1. InGaZnO4 in the amorphous phase, O atom (bonded to 2 In and 1 Zn; 3.85 Å from the defect) at an O vacancy (charge +2; the missing O was bonded to 3 In and 1 Ga; nearest metals In at 2.1 Å, Ga at 2.3 Å, In at 2.5 Å, In at 3.0 Å and Ga at 3.3 Å): HSE06 on r2SCAN geometries (remark: such values missed their lab check; a learned potential made the glass; includes a lasting rearrangement of the glass) electric quadrupole coupling constant C_Q of the O-17 nucleus 5.62 MHz